First-principles data

Formula; Space group; System; Functional; V/N [Å³/atom]
Ag8SF6; R-3; (10-10)-plane biaxial strain: +1.5%; PBEsol; 16
TaNb4Mo; Cmmm; [100] axis strained uniaxially by -1%; r2SCAN; 17
Mo4Rh3Pt; Fmm2; -; SevenNet-l3i5 (machine-learned potential); 15
Sc6Sb2PS3; C2/m; -; OFR2; 20
Ag2In; Cmcm; (001)-plane biaxial strain: -1.5%; HISS; 19
ScMgLa2; Pmm2; -; MS0; 30
TiCrMo; Imma; -; PBEsol; 15
PtPd; P63/mmc; -; HSE06; 15
ZnGa2Se4; P-42m; -; PBEsol+D3(BJ); 23
C3BrN; P2_1/m; under 1 GPa; rVV10; 17
Cu2CdGeTe2Se2; Fmm2; -; r2SCAN; 26
Hf4SiC2P; P-6m2; -; PBEsol; 15